First-principles data

With DD-PBE0 on HSE06 geometries, we obtain for a Pt-on-Al substitution in AlN (charge +1, spin 1, about C3v symmetry, nucleus: Pt with 4 N at 2.03 to 2.05 Å, part of the defect and with the most spin) (remark: transition-metal guests' couplings missed their lab check; much of the isotropic part may be the PAW potential's error; the orbital term is left out, and may be large) an isotropic ¹⁹⁵Pt hyperfine coupling constant A_iso of -878 MHz.